Calculated properties

| compound | case | functional | remark | result |
|---|---|---|---|---|
| an isolated pair of neutral Ti and Ge atoms | lowest electronic state found, classical scattering by the repulsive part of the potential, by centre-of-mass energy | scalar-relativistic MP2 | not checked against measurements; less sure, as one determinant describes the pair poorly | diffusion cross section at 100 eV 3.70 Å²; diffusion cross section at 300 eV 2.22 Å²; diffusion cross section at 1000 eV 1.11 Å²; diffusion cross section at 3000 eV 0.566 Å² |
| an isolated pair of neutral Ru atoms | lowest electronic state found, classical scattering by the repulsive part of the potential, by centre-of-mass energy | scalar-relativistic PBE0 | not checked against measurements | diffusion cross section at 100 eV 4.40 Å²; diffusion cross section at 300 eV 2.99 Å²; diffusion cross section at 1000 eV 1.78 Å²; diffusion cross section at 3000 eV 0.967 Å² |
| free pair of neutral gallium and strontium atoms | lowest-lying state found, classical elastic scattering, repulsive part of the interaction, vs. relative kinetic energy | scalar-relativistic LDA | not checked against measurements | diffusion cross section at 100 eV 4.26 Å²; diffusion cross section at 300 eV 2.56 Å²; diffusion cross section at 1000 eV 1.41 Å²; diffusion cross section at 3000 eV 0.741 Å² |
| free pair of neutral oxygen and sodium atoms | lowest-lying state found, classical elastic scattering, repulsive part of the interaction, vs. relative kinetic energy | scalar-relativistic MP2 | not checked against measurements; less sure, as one determinant describes the pair poorly | diffusion cross section at 100 eV 1.66 Å²; diffusion cross section at 300 eV 0.869 Å²; diffusion cross section at 1000 eV 0.380 Å²; diffusion cross section at 3000 eV 0.140 Å² |
| free pair of neutral magnesium and silicon atoms | lowest-lying state found, classical elastic scattering, repulsive part of the interaction, vs. relative kinetic energy | scalar-relativistic LDA | not checked against measurements | diffusion cross section at 100 eV 2.51 Å²; diffusion cross section at 300 eV 1.37 Å²; diffusion cross section at 1000 eV 0.600 Å²; diffusion cross section at 3000 eV 0.237 Å² |
| an isolated pair of neutral Mg and Ag atoms | lowest electronic state found, classical scattering by the repulsive part of the potential, by centre-of-mass energy | scalar-relativistic CCSD(T) | not checked against measurements | diffusion cross section at 100 eV 3.64 Å²; diffusion cross section at 300 eV 2.18 Å²; diffusion cross section at 1000 eV 1.07 Å²; diffusion cross section at 3000 eV 0.510 Å² |
| an isolated pair of neutral P and Ar atoms | lowest electronic state found, classical scattering by the repulsive part of the potential, by centre-of-mass energy | scalar-relativistic r²SCAN | not checked against measurements | diffusion cross section at 100 eV 3.37 Å²; diffusion cross section at 300 eV 1.86 Å²; diffusion cross section at 1000 eV 0.796 Å²; diffusion cross section at 3000 eV 0.340 Å² |
| free pair of neutral fluorine and bromine atoms | lowest-lying state found, classical elastic scattering, repulsive part of the interaction, vs. relative kinetic energy | scalar-relativistic PBE0 | not checked against measurements | diffusion cross section at 100 eV 2.60 Å²; diffusion cross section at 300 eV 1.61 Å²; diffusion cross section at 1000 eV 0.774 Å²; diffusion cross section at 3000 eV 0.347 Å² |
| free pair of neutral fluorine and tantalum atoms | lowest-lying state found, classical elastic scattering, repulsive part of the interaction, vs. relative kinetic energy | scalar-relativistic PBE0 | not checked against measurements | diffusion cross section at 100 eV 2.89 Å²; diffusion cross section at 300 eV 1.81 Å²; diffusion cross section at 1000 eV 0.963 Å²; diffusion cross section at 3000 eV 0.475 Å² |
| free pair of neutral xenon and bismuth atoms | lowest-lying state found, classical elastic scattering, repulsive part of the interaction, vs. relative kinetic energy | scalar-relativistic r²SCAN | not checked against measurements | diffusion cross section at 100 eV 6.66 Å²; diffusion cross section at 300 eV 4.21 Å²; diffusion cross section at 1000 eV 2.41 Å²; diffusion cross section at 3000 eV 1.33 Å² |
| free pair of neutral indium and tin atoms | lowest-lying state found, classical elastic scattering, repulsive part of the interaction, vs. relative kinetic energy | scalar-relativistic ωB97M-V | not checked against measurements | diffusion cross section at 100 eV 5.45 Å²; diffusion cross section at 300 eV 3.59 Å²; diffusion cross section at 1000 eV 2.02 Å²; diffusion cross section at 3000 eV 1.10 Å² |
| free pair of neutral zinc and tantalum atoms | lowest-lying state found, classical elastic scattering, repulsive part of the interaction, vs. relative kinetic energy | scalar-relativistic MP2 | not checked against measurements | diffusion cross section at 100 eV 4.30 Å²; diffusion cross section at 300 eV 2.76 Å² |
| free pair of neutral argon and tantalum atoms | lowest-lying state found, classical elastic scattering, repulsive part of the interaction, vs. relative kinetic energy | scalar-relativistic ωB97M-V | not checked against measurements | diffusion cross section at 100 eV 4.34 Å²; diffusion cross section at 300 eV 2.62 Å²; diffusion cross section at 1000 eV 1.39 Å²; diffusion cross section at 3000 eV 0.718 Å² |
| free pair of neutral chlorine and zirconium atoms | lowest-lying state found, classical elastic scattering, repulsive part of the interaction, vs. relative kinetic energy | scalar-relativistic CCSD(T) | not checked against measurements; less sure, as one determinant describes the pair poorly | diffusion cross section at 100 eV 4.10 Å²; diffusion cross section at 300 eV 2.46 Å²; diffusion cross section at 1000 eV 1.20 Å²; diffusion cross section at 3000 eV 0.575 Å² |
| free pair of neutral chromium and lutetium atoms | lowest-lying state found, classical elastic scattering, repulsive part of the interaction, vs. relative kinetic energy | scalar-relativistic r²SCAN | not checked against measurements | diffusion cross section at 100 eV 3.85 Å²; diffusion cross section at 300 eV 2.51 Å²; diffusion cross section at 1000 eV 1.46 Å²; diffusion cross section at 3000 eV 0.798 Å² |
| free pair of neutral aluminum and lead atoms | lowest-lying state found, classical elastic scattering, repulsive part of the interaction, vs. relative kinetic energy | scalar-relativistic Hartree-Fock | not checked against measurements | diffusion cross section at 100 eV 4.24 Å²; diffusion cross section at 300 eV 2.59 Å²; diffusion cross section at 1000 eV 1.34 Å²; diffusion cross section at 3000 eV 0.669 Å² |
| an isolated pair of neutral Na and Zr atoms | lowest electronic state found, classical scattering by the repulsive part of the potential, by centre-of-mass energy | scalar-relativistic ωB97M-V | not checked against measurements | diffusion cross section at 100 eV 3.46 Å²; diffusion cross section at 300 eV 1.90 Å²; diffusion cross section at 1000 eV 0.946 Å²; diffusion cross section at 3000 eV 0.435 Å² |
| free pair of neutral sodium and krypton atoms | lowest-lying state found, classical elastic scattering, repulsive part of the interaction, vs. relative kinetic energy | scalar-relativistic LDA | not checked against measurements | diffusion cross section at 100 eV 3.30 Å²; diffusion cross section at 300 eV 1.83 Å²; diffusion cross section at 1000 eV 0.901 Å²; diffusion cross section at 3000 eV 0.406 Å² |
| free pair of neutral selenium and hafnium atoms | lowest-lying state found, classical elastic scattering, repulsive part of the interaction, vs. relative kinetic energy | scalar-relativistic PBE0 | not checked against measurements | diffusion cross section at 100 eV 4.78 Å²; diffusion cross section at 300 eV 3.04 Å²; diffusion cross section at 1000 eV 1.70 Å²; diffusion cross section at 3000 eV 0.955 Å² |
| an isolated pair of neutral N and Fe atoms | lowest electronic state found, classical scattering by the repulsive part of the potential, by centre-of-mass energy | scalar-relativistic r²SCAN | not checked against measurements | diffusion cross section at 100 eV 1.82 Å²; diffusion cross section at 300 eV 1.10 Å²; diffusion cross section at 1000 eV 0.543 Å²; diffusion cross section at 3000 eV 0.227 Å² |
| free pair of neutral arsenic and rhodium atoms | lowest-lying state found, classical elastic scattering, repulsive part of the interaction, vs. relative kinetic energy | scalar-relativistic r²SCAN | not checked against measurements | diffusion cross section at 100 eV 4.36 Å²; diffusion cross section at 300 eV 2.85 Å²; diffusion cross section at 1000 eV 1.55 Å²; diffusion cross section at 3000 eV 0.824 Å² |
| free pair of neutral nitrogen and lanthanum atoms | lowest-lying state found, classical elastic scattering, repulsive part of the interaction, vs. relative kinetic energy | scalar-relativistic ωB97M-V | not checked against measurements | diffusion cross section at 100 eV 2.97 Å²; diffusion cross section at 300 eV 1.81 Å²; diffusion cross section at 1000 eV 0.869 Å²; diffusion cross section at 3000 eV 0.393 Å² |
| an isolated pair of neutral Tc and Sn atoms | lowest electronic state found, classical scattering by the repulsive part of the potential, by centre-of-mass energy | scalar-relativistic PBE0 | not checked against measurements | diffusion cross section at 100 eV 5.30 Å²; diffusion cross section at 300 eV 3.36 Å²; diffusion cross section at 1000 eV 1.87 Å²; diffusion cross section at 3000 eV 1.03 Å² |
| free pair of neutral cobalt and cadmium atoms | lowest-lying state found, classical elastic scattering, repulsive part of the interaction, vs. relative kinetic energy | scalar-relativistic CCSD(T) | not checked against measurements; less sure, as one determinant describes the pair poorly | diffusion cross section at 100 eV 4.33 Å²; diffusion cross section at 300 eV 2.66 Å² |
| free pair of neutral manganese and iridium atoms | lowest-lying state found, classical elastic scattering, repulsive part of the interaction, vs. relative kinetic energy | scalar-relativistic CCSD(T) | not checked against measurements; less sure, as one determinant describes the pair poorly | diffusion cross section at 100 eV 4.04 Å² |
| free pair of neutral strontium and xenon atoms | lowest-lying state found, classical elastic scattering, repulsive part of the interaction, vs. relative kinetic energy | scalar-relativistic MP2 | not checked against measurements | diffusion cross section at 100 eV 6.25 Å²; diffusion cross section at 300 eV 3.66 Å²; diffusion cross section at 1000 eV 1.91 Å²; diffusion cross section at 3000 eV 1.01 Å² |
| an isolated pair of neutral Br and Bi atoms | lowest electronic state found, classical scattering by the repulsive part of the potential, by centre-of-mass energy | scalar-relativistic CCSD(T) | not checked against measurements | diffusion cross section at 100 eV 5.54 Å²; diffusion cross section at 300 eV 3.51 Å²; diffusion cross section at 1000 eV 1.98 Å²; diffusion cross section at 3000 eV 1.08 Å² |
| an isolated pair of neutral Nb and Xe atoms | lowest electronic state found, classical scattering by the repulsive part of the potential, by centre-of-mass energy | scalar-relativistic PBE0 | not checked against measurements | diffusion cross section at 100 eV 5.88 Å²; diffusion cross section at 300 eV 3.62 Å²; diffusion cross section at 1000 eV 1.94 Å²; diffusion cross section at 3000 eV 1.04 Å² |
| free pair of neutral helium and manganese atoms | lowest-lying state found, classical elastic scattering, repulsive part of the interaction, vs. relative kinetic energy | scalar-relativistic MP2 | not checked against measurements | diffusion cross section at 100 eV 1.19 Å²; diffusion cross section at 300 eV 0.562 Å²; diffusion cross section at 1000 eV 0.220 Å²; diffusion cross section at 3000 eV 0.0742 Å² |
| free pair of neutral tellurium and mercury atoms | lowest-lying state found, classical elastic scattering, repulsive part of the interaction, vs. relative kinetic energy | scalar-relativistic r²SCAN | not checked against measurements | diffusion cross section at 100 eV 5.85 Å²; diffusion cross section at 300 eV 3.91 Å²; diffusion cross section at 1000 eV 2.29 Å²; diffusion cross section at 3000 eV 1.28 Å² |
| free pair of neutral vanadium and selenium atoms | lowest-lying state found, classical elastic scattering, repulsive part of the interaction, vs. relative kinetic energy | scalar-relativistic PBE0 | not checked against measurements | diffusion cross section at 100 eV 3.85 Å²; diffusion cross section at 300 eV 2.36 Å²; diffusion cross section at 1000 eV 1.19 Å²; diffusion cross section at 3000 eV 0.592 Å² |
| free pair of neutral lithium and tungsten atoms | lowest-lying state found, classical elastic scattering, repulsive part of the interaction, vs. relative kinetic energy | scalar-relativistic r²SCAN | not checked against measurements | diffusion cross section at 100 eV 2.10 Å²; diffusion cross section at 300 eV 1.14 Å²; diffusion cross section at 1000 eV 0.516 Å²; diffusion cross section at 3000 eV 0.218 Å² |